zinc titanium nitride (ZnTiN₂) (#33), In_Ti / r2SCAN, against HSE06's band edges / defect donor level below the conduction band edge: 3.01 eV / acceptor level position above E_v: 0.53 eV / min(E_T − E_V, E_C − E_T) for the deepest defect level: 0.53 eV